Formula	Functional	Segregation energy per defect [eV]	Boundary energy [J/m²]	Excess volume [Å]	Specific resistance [fΩ m²]
a Σ5(210) grain boundary in Mo with O in hole 1 and S in hole 2 and its roomy atom taken out, in a 2-fold cell	r²SCAN	-2.08	1.09	0.793	1.184